Simulation summary

- C7H2BrCl2N (P2_1/c): r²SCAN+rVV10 hole effective mass at 7 degrees from the direction perpendicular to the bc plane 3.3 m_e, hole mass 7° off the c-axis 16 m_e
- KZnBr3·2H2O (P2_1/c): r2SCAN number of electrons in occupied 3p states per K atom 6.0, centroid of the occupied K 3p PDOS (E_VBM = 0) -11.58 eV, number of electrons in occupied 3d states per Zn atom 10, centroid of the occupied Zn 3d PDOS (E_VBM = 0) -4.99 eV, number of electrons in occupied 2p states per O atom 5.0, centroid of the occupied O 2p PDOS (E_VBM = 0) -4.68 eV
- Sc2MgCu3 (P-3m1): r2SCAN bulk modulus K 89 GPa
- Ba4AuO (P2_1/m): r2SCAN heat of formation -1.19 eV atom⁻¹